Calculated properties

ULiN₂ [I4₁/amd] by PBEsol+SOC (remark: doubtful) → density of states within about 0.4 eV of the Fermi energy 0.874 states/eV per atom, max. atomic spin moment ms 0.572 μB, largest orbital moment magnitude on any atom 0.644 μB
Zn₂CuY₃ [P4/mmm] by DFT-PBEsol → elastic constant C33 101.9 GPa, elastic constant C44 40.54 GPa, Poisson's ratio νH in the Hill approximation 0.287, polycrystalline longitudinal sound velocity 4.393 km s⁻¹, speed of sound (shear waves, polycrystal) 2.400 km s⁻¹, θD from elastic constants 287.9 K
GeAs₂Te₄ [R3̄m] by DFT-PBEsol → computed highest occupied to lowest unoccupied eigenvalue gap 0.129 eV
RhPd8 [I4/mmm], (110) surface, 17.4 Å film by DFT-r2SCAN → work function 5.0 eV